First-principles data

## tetragonal MgSnO₂ (I4mm)
DFT (LDA) results
V/N: 17 Å3/atom

## monoclinic RuNiGe₂ (P2₁), (010) in-plane biaxial strain of +0.5%
DFT (r2SCAN) results
remark: doubtful: it includes the strain energy of another functional's geometry
total energy per atom referenced to zero strain: 2.493 meV/atom

## trigonal InGaSe₂ (P3m1), uniaxial strain ε = +1.5% along [11-20]
rev-vdW-DF2 results
V/N: 27 Å3/atom

## monoclinic Mo₂Ti₂CN (Pm)
MACE-MPA-0 (machine-learned potential) results
GH: 85.30 GPa
VRH-averaged elastic modulus E: 226.8 GPa
Poisson's ratio from the Hill-averaged bulk and shear moduli: 0.330
aggregate compressional wave velocity VP: 6.888 km s⁻¹
vt (polycrystal): 3.474 km s⁻¹
θD^el: 502.6 K

## cubic MgAg₂Au (Fm-3m)
DFT (PBEsol) results
V/N: 17 Å3/atom

## CoAg2Al (P3m1), spins ferromagnetic
DFT (PBEsol) results
density of states N(E) averaged over approximately EF ± 0.4 eV: 0.696 states/eV per atom
spin polarisation near the Fermi level: -42.59 %
maximum site-projected spin moment: 1.244 Bohr magnetons

## monoclinic Pt₃PdSi₄ (Pm), uniaxial strain ε = -1.5% along [100]
DFT (PBEsol) results
density of states N(E) averaged over approximately EF ± 0.2 eV: 0.230 states/eV per atom
total energy per atom referenced to zero strain: 1.920 meV/atom
uniaxial stress σ (positive in tension): -3.147 GPa

## orthorhombic strontium zirconium oxide (SrZrO₃) (Imma), (001) in-plane biaxial strain of -2.4%
DFT (PBE) results
total energy per atom referenced to zero strain: 14.81 meV/atom
mean in-plane stress (negative in compression): -7.078 GPa

## rhombohedral InAlO₃ (R32), (10-10)-plane biaxial strain: -3.6%, cell clamped out of plane
DFT (PBE) results
remark: doubtful
harmonic mean of the directional hole effective masses: 1.498 m_e

## RbAg3O2 (P-3m1)
MACE-MPA-0 (machine-learned potential) results
single-crystal elastic constant C11: 30.46 GPa
single-crystal elastic constant C12: 17.61 GPa
single-crystal elastic constant C13: 4.37 GPa
single-crystal elastic constant C33: 6.96 GPa
single-crystal elastic constant C44: 0.56 GPa

## hexagonal Lu₅Fe₁₉C₆ (P6/mmm)
DFT (PBE) results
unit-cell parameter a: 5.031 Å
lattice constant c: 16.21 Å

## KNaCo4Se4 (C2/m), +1.5% biaxial strain in the (001) plane, other dimensions held
DFT (PBE) results
density of states N(E) averaged over approximately EF ± 0.2 eV: 0.785 states/eV per atom
spin polarisation near the Fermi level: 30.35 %
maximum site-projected spin moment: 1.005 Bohr magnetons
total energy per atom referenced to zero strain: 2.285 meV/atom
mean in-plane stress (negative in compression): 1.395 GPa

## 1T-hafnium(IV) selenide, (0001)-plane biaxial strain: -4.5%, cell clamped out of plane
MACE-MPA-0+D3(BJ) (machine-learned potential) results
lowest ω_opt(Γ) (< 0 if imaginary): 141.7 cm^-1

## HfMoO5 (Pmn21), +2.4% uniaxial strain along [010], other dimensions held
HSE06@PBE results
theoretical band gap: 2.4 eV

## orthorhombic Sc₂InAlN₄ (Pmmm), (001) in-plane biaxial strain of -0.75%
r2SCAN0 results
theoretical minimum direct band gap: 3.008 eV

## Ti3Si3N8 (P-6)
PET-OMat-S+D3(BJ) (machine-learned potential) results
GH: 53.71 GPa
VRH-averaged elastic modulus E: 146.3 GPa
single-crystal elastic constant C11: 239.5 GPa
single-crystal elastic constant C12: 158.1 GPa
single-crystal elastic constant C13: 111.1 GPa
single-crystal elastic constant C33: 359.7 GPa